CoTe2 (P-3m1): calculated and measured properties

Lattice constant c. Calculations give 5.66 Å with r²SCAN, 5.483 Å with rev-vdW-DF2 and 5.356 Å with PBEsol. In the lab it is 5.414 Å (CdI2 type, high-temperature).

Lattice constant a. Calculations give 3.76 Å with rev-vdW-DF2, 3.731 Å with PBEsol and 3.764 Å with r²SCAN. In the lab it is 3.784 Å (CdI2 type), 3.792 Å (CdI2 type, high-temperature form), 3.78 Å (CdI2 type (C6)) and 3.79 Å (CdI2 type, high-temperature phase).